Simulation summary

We ran DFT-r2SCAN on a Zn atom (bonded to 5 O at 1.95 to 2.22 Å) in a-InGaZnO (In:Ga:Zn = 1:1:4) (pristine, quenched model 2) (remark: such values missed their lab check; a learned potential made the glass) and found that its quadrupole coupling C_Q of ⁶⁷Zn is -11.5 MHz and its field-gradient asymmetry η is 0.67.
We ran HSE06 on r2SCAN geometries on a Zn atom (bonded to 5 O; 2.57 Å from the defect) at interstitial H (charge +1; as a hydroxyl; nearest metals In at 2.5 Å, In at 2.5 Å, Zn at 2.6 Å, In at 2.7 Å and In at 2.7 Å) in amorphous InGaZnO$_4$ with a low mass density of 4.75 g cm⁻³ (remark: such values missed their lab check; a learned potential made the glass) and found that its quadrupole coupling C_Q of ⁶⁷Zn is 21.7 MHz.
When a Zn atom (bonded to 4 O; 3.49 Å from the defect) at an O vacancy holding one H (charge +1; as H on metal; the missing O was bonded to 2 In and 2 Zn; nearest metals Zn at 1.8 Å, Zn at 2.0 Å, In at 2.3 Å, In at 2.6 Å and Ga at 3.4 Å) in a-InGaZnO (In:Ga:Zn = 2:1:1) is calculated with LAK on r2SCAN geometries (remark: such values missed their lab check; a learned potential made the glass), the quadrupole coupling C_Q of ⁶⁷Zn is 12.6 MHz.
We ran HSE06 on r2SCAN geometries on a Zn atom (bonded to 4 O at 1.93 to 2.01 Å) in amorphous oxide of In and Zn in the atomic ratio 1:5 (pristine, quenched model 2) (remark: such values missed their lab check; a learned potential made the glass; the sign means little, as η is near 1) and found that its quadrupole coupling C_Q of ⁶⁷Zn is -15.4 MHz.